First-principles data

formula & space group & functional & mean hole effective mass m$_{h}$* [m0] \\
\hline
monoclinic I$_{2}$Te & C2/m, No. 12 & r2SCAN+rVV10, averaged at 300 K & 0.91 \\